Within r²SCAN, Ti7Ta2Sn2C6As2 in P2/m is found to have a ΔH_f of -0.9 eV/atom.

Within r²SCAN, TaW4Pb in P4/nmm is found to have a ΔH_f of 0.1 eV/atom.

NaLiTeS3 in P21/c was studied in r²SCAN, where its ΔH_f equals -0.8 eV/atom.

Within r²SCAN, Ti9O2N8 in P-1 is found to have a ΔH_f of -2.1 eV/atom.

Within r²SCAN, MgNiGe2O6 in C2/c is found to have a ΔH_f of -2.0 eV/atom.

Within r²SCAN, Ti25Pd27Sn26 in R3 is found to have a ΔH_f of -0.6 eV/atom.

Within r²SCAN, Cu3HgTeI3 in R3m is found to have a ΔH_f of -0.2 eV/atom.

Within r²SCAN, fergusonite samarium niobate is found to have a ΔH_f of -3.4 eV/atom.

CsCuSe2 in Cmcm was studied in r2SCAN+rVV10, where its ΔH_f equals -0.7 eV/atom.

NiAs-type PtSn was studied in r²SCAN, where its ΔH_f equals -0.6 eV/atom. Experiment gives PtSn (P63/mmc) a formation enthalpy of -117 kJ/mol, or -0.607 eV/atom (NiAs type, 298 K).

Sc11W5O32 in P2 was studied in r2SCAN+U, where its ΔH_f equals -3.2 eV/atom.

BaLuCuS3 in Cmcm was studied in r²SCAN, where its ΔH_f equals -2.0 eV/atom.